DFT results

- C32H30O8S2 (P-1, triclinic), at 1 GPa: rVV10 longest C–X distance (X = first-shell neighbor) 1.496 Å, volume change -5.683 %
- C14H12O8S4 (P-1, triclinic), +2% biaxial strain in the (001) plane: HSE06+D3 longest C–X distance (X = first-shell neighbor) 1.485 Å
- C20H12N4NiS8 (P-1, triclinic): rVV10 longest C–X distance (X = first-shell neighbor) 1.503 Å
- C13H16Ru (P2_12_12_1, orthorhombic), at 4 GPa: HSE06+D3 longest C–X distance (X = first-shell neighbor) 1.484 Å, volume change -16.53 %
- C8H7BrO2 (P-1, triclinic): r2SCAN+D3(BJ) longest C–X distance (X = first-shell neighbor) 1.465 Å
- monoclinic silver(I) carbonate, -1.5% uniaxial strain along [100]: r2SCAN longest C–X distance (X = first-shell neighbor) 1.302 Å, mean transverse strain ε_trans 0.349 %
- Cr2C (Fddd), -4.5% biaxial strain in the (001) plane: r2SCAN longest C–X distance (X = first-shell neighbor) 2.166 Å, lattice strain perpendicular to the (001) planes 3.498 %
- aluminium tetraoxycarbide (Cmc2_1, orthorhombic), -1% biaxial strain in the (001) plane: HSE06 longest C–X distance (X = first-shell neighbor) 1.947 Å, lattice strain perpendicular to the (001) planes 0.855 %